According to HSE06 at r2SCAN's lattice, the Mg$_{\mathrm{Zr}}$-C$_{\mathrm{O}}$ associate in monoclinic zirconia (space group #14) (charge -2, at a 3-fold site of O, C1 symmetry) has a bond length C-O (at the defect) of 1.514 Å.

According to r2SCAN+rVV10, a C atom (bonded to O and Co; one of 5 alike) of intact adsorbed dicobalt hexacarbonyl tert-butylacetylene on clean Ge(100)-p(2×2) with buckled dimers (coverage 0.78 per nm²) (remark: partly dissociated, with a bond stretched by over 18%) has a bond length C-O of 1.14 Å, a bond length C-Co of 1.76 Å and a height above the adsorbate-free surface's top heavy atom of 4.1 Å.